DFT results

Task: estimate the HISS result for Ta on Hf's site next to interstitial H in HfZrO4 in Pc (net spin 0 μB at charge -2 and 1 μB at charge -3) (remark: the host also self-traps holes; such values missed their lab check).
Answer: vertical emission energy if radiative (hole capture at charge -3) 4.96 eV

Q: What does DD-r2SCAN give for the vacancy-La pair (V_{O}–La_{Al}) in α-Al2O3 (total spin moment of 0 μB in the +2 charge state and 1 μB in the +1 charge state, with a metastable structure in the +2 charge state) (remark: such values missed their lab check)?
A: The vertical emission energy if radiative (electron capture at charge +2) is 3.76 eV, the vertical photoionization energy (electron release from charge +1) is 6.79 eV, the vertical emission energy if radiative (hole capture at charge +1) is 3.36 eV and the vertical photoionization energy (hole release from charge +2) is 6.39 eV.

Task: estimate the HSE06 hybrid DFT result for Se on O's site in monoclinic ZrO2 in P21/c (on the O site with 3 Zr neighbours at a mean 2.09 Å, net spin 1 μB at charge +3 and 0 μB at charge +2) (remark: it has rearranged away from the named sites; one charge is never the lowest (negative U); such energies were too low in their lab check).
Answer: vertical emission energy if radiative (electron capture at charge +3) 2.88 eV and vertical photoionization energy (electron release from charge +2) 4.86 eV

Task: estimate the HSE06 hybrid DFT result for the H-W pair (H_{i}–W_{Hf}) in baddeleyite-type HfO2 (total spin moment of 1 μB in the +2 charge state and 2 μB in the +1 charge state, with a metastable structure in the +1 charge state) (remark: the pair isn't bound at some charges; the host also self-traps holes; such energies were too low in their lab check).
Answer: vertical emission energy if radiative (hole capture at charge +1) 2.32 eV and vertical photoionization energy (hole release from charge +2) 4.28 eV

Task: estimate the DD-r2SCAN result for C on N's site next to interstitial H in beta-Si3N4 in P63/m (on the N site with 3 Si neighbours at a mean 1.73 Å, net spin 0 μB at charge +2 and 1 μB at charge +1, in a metastable form at charge +1) (remark: a lower electronic state was found; one charge is never the lowest (negative U); the pair isn't bound at some charges; such values missed their lab check).
Answer: vertical emission energy if radiative (electron capture at charge +2) 2.70 eV and vertical photoionization energy (hole release from charge +2) 4.25 eV

Task: estimate the DD-r2SCAN result for O-site N (N_{O}) in anatase TiO2 (total spin moment of 1 μB in the +2 charge state and 0 μB in the +1 charge state, with a metastable structure in the +2 charge state) (remark: one charge is never the lowest (negative U); such values missed their lab check).
Answer: vertical emission energy if radiative (electron capture at charge +2) 0.11 eV and vertical photoionization energy (electron release from charge +1) 2.72 eV

Q: What does HISS give for the Sn-S pair (Sn_{Si}–S_{O}) in α-quartz SiO2 in P3221 (μ_tot(q = 0) = 0 μB, μ_tot(q = -1) = 1 μB) (remark: such values missed their lab check)?
A: The vertical emission energy if radiative (electron capture at charge 0) is 0.06 eV, the vertical photoionization energy (electron release from charge -1) is 3.96 eV, the vertical emission energy if radiative (hole capture at charge -1) is 5.01 eV and the vertical photoionization energy (hole release from charge 0) is 8.91 eV.

Q: What does r2SCAN meta-GGA give for Si-site Au (Au_{Si}) in beta-SiC (μ_tot(q = 0) = 3 μB, μ_tot(q = -1) = 2 μB) (remark: the spin is unsure; such energies were too low in their lab check)?
A: The vertical emission energy if radiative (electron capture at charge 0) is 0.16 eV, the vertical photoionization energy (electron release from charge -1) is 0.62 eV, the vertical emission energy if radiative (hole capture at charge -1) is 1.11 eV and the vertical photoionization energy (hole release from charge 0) is 1.57 eV.

Task: estimate the DD-r2SCAN result for the N-Li pair (N_{O}–Li_{Zn}) in InGaZnO4 in P2/m (ordered-cation model, O site with local environment Ga×2, Zn×2, mean 2.03 Å, N↑ − N↓ equivalent to 1 μB at q = +1 and 0 μB at q = 0) (remark: one charge is never the lowest (negative U); such values missed their lab check).
Answer: vertical emission energy if radiative (electron capture at charge +1) 0.27 eV, vertical photoionization energy (electron release from charge 0) 3.35 eV, vertical emission energy if radiative (hole capture at charge 0) 0.73 eV and vertical photoionization energy (hole release from charge +1) 3.81 eV

Task: estimate the r2SCAN meta-GGA result for In-site Hg (Hg_{In}) in bixbyite In2O3 in Ia-3 (6-fold O-coordinated In site, mean distance 2.19 Å, total magnetic moment 0 μB for q = +1 and 1 μB for q = 0) (remark: such energies were too low in their lab check).
Answer: vertical emission energy if radiative (electron capture at charge +1) 0.52 eV

Task: estimate the DD-r2SCAN result for P on Ga's site in zinc-blende GaP in F-43m (net spin 0 μB at charge 0 and 1 μB at charge -1) (remark: such values missed their lab check).
Answer: vertical emission energy if radiative (electron capture at charge 0) 0.13 eV, vertical photoionization energy (electron release from charge -1) 0.73 eV, vertical emission energy if radiative (hole capture at charge -1) 1.62 eV and vertical photoionization energy (hole release from charge 0) 2.22 eV

Task: estimate the HISS result for In on Ga's site next to interstitial N in wurtzite GaN in P63mc (net spin 2 μB at charge +1 and 1 μB at charge 0, in a metastable form at charge 0) (remark: the pair isn't bound at some charges; such values missed their lab check).
Answer: vertical emission energy if radiative (electron capture at charge +1) 0.73 eV, vertical photoionization energy (electron release from charge 0) 2.77 eV, vertical emission energy if radiative (hole capture at charge 0) 1.29 eV and vertical photoionization energy (hole release from charge +1) 3.33 eV